Simulation summary

DFT-HSE06 run on F on N's site in a stack of monoclinic HfO2(010) between TiN(001) electrodes, in the electrode's outer plane at interface 1, at a site bonded to 5 Ti, 9.4×10¹³ per cm² (remark: one site in one model; not checked against measurements) finished: E_f(EF,electrode) relative to molecular F₂ and molecular N₂ = -1.30 eV